{"compound": "[MoO₃(C₆H₅O₃)(H₂O)]⁻ in aqueous solution", "system": "octahedral, singlet, ligand bound by 1 carbonyl O and 1 phenolic O; ligand, in any protonation state: maltolate", "method": "B3LYP-D4/C-PCM with 12 explicit outer waters", "mean Mo–OAr bond length [Å]": 2.185, "mean Mo–O bond length to the ligand's carbonyl group [Å]": 2.234, "⟨r(Mo–O_oxo)⟩ [Å]": 1.745, "mean Mo–O(water) bond distance [Å]": 2.358, "number of H-bonds donated to outer-shell waters": 2, "number of hydrogen bonds donated to the solute by outer-shell water molecules": 7}